CuAu-ordered GaAlN₂ (space group P-4m2) / DFT-r2SCAN / relative energy vs. the Cm polymorph 10.18 meV per atom
Al1 In1 Sb2 (space group P-4m2) / WC / relative energy vs. the Cm polymorph -99.11 meV per atom
B-Ta₂O₅ / DFT-r2SCAN / relative energy vs. the Cm polymorph -57.46 meV per atom
Mg1 O2 Zn1 (space group P3m1) / revTPSS (remark: doubtful: it includes the strain energy of another functional's geometry) / relative energy vs. the Cm polymorph -1.24 meV per atom
zinc-blende GeC (space group F-43m) / DFT-PBEsol / relative energy vs. the Cm polymorph -393.2 meV per atom
rutile-type SiO₂ / DFT (LDA) (remark: doubtful: it includes the strain energy of another functional's geometry) / relative energy vs. the Cm polymorph -40.73 meV per atom
SiSn (space group F-43m) / DFT-PBEsol / relative energy vs. the Cm polymorph -5.97 meV per atom
Ag1 F2 Li1 (space group R-3m) / DFT-PBE (remark: doubtful: it includes the strain energy of another functional's geometry) / relative energy vs. the Cm polymorph -35.50 meV per atom
Pb1 S2 Sn1 (space group Pmc2₁) / DFT (LDA) (remark: doubtful: it includes the strain energy of another functional's geometry) / relative energy vs. the Cm polymorph -10.64 meV per atom
4H-SiC, relaxed from P63mc / DFT-PBE (remark: doubtful: it includes the strain energy of another functional's geometry) / relative energy vs. the Cm polymorph -267.9 meV per atom
zinc-blende SiGe (space group F-43m) / DFT-PBE / relative energy vs. the Cm polymorph 9.33 meV per atom
Si2 Sn1 (space group I4/mmm) / GFN1-xTB (tight binding) / relative energy vs. the Cm polymorph 114.0 meV per atom
CuPt-ordered InGaAs₂ / DFT-PBEsol (remark: doubtful: it includes the strain energy of another functional's geometry) / relative energy vs. the Cm polymorph 14.55 meV per atom
Al1 Ga1 (space group R-3m) / DFT (LDA) (remark: doubtful: it includes the strain energy of another functional's geometry) / relative energy vs. the Cm polymorph -1.07 meV per atom
Zn2SSe (space group P-4m2) / revPBE+D3(BJ) / relative energy vs. the Cm polymorph 2.91 meV per atom
Al1 In1 N2 (space group I-42d) / PBEsol+D3(BJ) (remark: doubtful: it includes the strain energy of another functional's geometry) / relative energy vs. the Cm polymorph -66.72 meV per atom
ilmenite-type ZnSiO3 (space group R-3) / DFT-PBEsol / relative energy vs. the Cm polymorph -203.0 meV per atom